Simulation summary

2H-MoSe2 (P63/mmc) containing 2.0×10²¹ cm⁻³ substitutional As_Se defects (6.25% of Se sites) (bulk layered crystal, periodic array of neutral dopants, at the undoped r2SCAN+rVV10 lattice, no spin-orbit coupling) was studied in r2SCAN on r2SCAN+rVV10 geometries (remark: the same calculation in HSE06 missed its lab check), where its optical effective mass m*_opt (undoped host, rigid bands, same hole concentration) equals 1.05 mₑ and its rigid-band unscreened plasma energy of the pristine host at equal hole density equals 1.63 eV.
Within r2SCAN with half a core hole, an O atom (neighbours Ga at 1.84 Å (which has 4 O), Ga at 1.89 Å (5 O), Zn at 1.92 Å (5 O)) in amorphous mixed oxide of indium, gallium and zinc in the atomic proportions 1:1:2 (defect-free, quenched sample 2, 1 eV broadening, energy scale calibrated to ZnO's measured peak) (remark: such values missed their lab check; a learned potential made the glass) is found to have an O K-edge onset energy (σ = 0.25 Mb) of 532.82 eV, a spectral centroid Ec of the oxygen K-edge absorption in the range 528 to 548 eV of 539.36 eV, an oxygen K-edge absorption peak energy (1st of 2 peaks) of 535.1 eV and an absorption peak position E_peak at the O K edge (peak 2 of 2) of 539.3 eV.
Pd_W in 2H-WS2 (P63/mmc, hexagonal) was studied in HSE06 hybrid DFT, where its zero-phonon line energy E_ZPL for capture of an electron by the defect with charge 0 equals 0.94 eV.
the antipolar Pbca phase of HfO2 with 6.25% of the cations replaced by Gd, another 3.12% by Si and 1.56% of the O atoms removed for charge compensation (stress-free, one quasi-random Hf29Gd2SiO63 cell) was studied in r2SCAN+rVV10, where its V per cation equals 33.27 Å3.
the gas-phase reaction VCl3(OSiMe3) → VCl3 + OSiMe3 was studied in ωB97M(2)//PBE0-D3(BJ) (remark: not checked against measurements), where its ΔH_diss(298 K) of the bond equals 414.9 kJ mol⁻¹.
Within GGA-PBEsol, the band of the antisymmetric C-H stretch of CH3 bonded to Si (4 modes per cell) at the reacting site after the step N-H* + SiMe3(NMe2) → N-SiMe2(NMe2)* + CH4 on β-Si3N4(0001) with 6.0 NH2 and 6.0 NH per nm² (1.5 nm² cell) (remark: the product may have lower forms) is found to have an average bond length for the stretching mode of 1.104 Å.
The complex of substitutional Si_Al with off-centre F_Al in cubic Al (Fm-3m, cubic) (108-site supercell, 2.59 Å apart, on lattice sites 2.82 Å apart, sharing no host neighbours, F beside 2 Al) was studied in PBEsol on rescaled r2SCAN geometries (remark: the same calculation in r2SCAN missed its lab check on indium's pairs in Cu and Ag; takes r2SCAN's k-mesh correction, which is too large for this functional; may include binding to the vacancy beside F), where its pair binding energy (positive when binding is favorable) equals -0.098 eV.
Within r2SCAN+rVV10//rev-vdW-DF2, the reaction CH2N* → HCN* + H* on Al-terminated RuAl(100) (remark: not checked against measurements) is found to have an energy of reaction with all species adsorbed separately of 0.33 eV.